First-principles data

DFT (r2SCAN) gives the bound B–vacancy pair, with the vacancy on the C site, in cubic VC in Fm-3m (B at a site neighboring 6 V) (remark: run without spin, though r2SCAN would give the crystal moments) a net Bader charge of boron of -1.18 e and a B Bader volume of 10.3 Å3.